Q: What does PBEsol on HSE06 geometries give for a manganese-on-gallium substitution in wurtzite gallium nitride in P63mc (charge +2, spin 1, about C3v symmetry, nucleus: Ga with 4 N at 1.94 to 1.96 Å, 5.53 Å from the atom with the most spin, mean of 6 alike)?
A: The ⁶⁹Ga quadrupole coupling constant is 4.82 MHz and the net spin within the atom's Voronoi cell is 0.001 electrons.

Q: What does PBEsol on HSE06 geometries give for a vacancy of Ga in β-Ga2O3 in C2/m (charge 0, spin 1/2, on the Ga site with 4 O at a mean 1.84 Å, about C1 symmetry, nucleus: Ga with 4 O at 1.83 to 1.85 Å, 3.98 Å from the atom with the most spin) (remark: this charge is never the stable one)?
A: The ⁶⁹Ga quadrupole coupling constant is 16.2 MHz and the net spin within the atom's Voronoi cell is 0.002 electrons.

Q: What does PBEsol on HSE06 geometries give for Re on Ga's site in InGaZnO4 in P2/m (Ga and Zn ordered in rows, charge +3, spin 1/2, about Cs symmetry, nucleus: Ga with 4 O at 1.84 to 1.93 Å, 3.29 Å from the atom with the most spin)?
A: The ⁶⁹Ga quadrupole coupling constant is 15.4 MHz and the net spin within the atom's Voronoi cell is 0.014 electrons.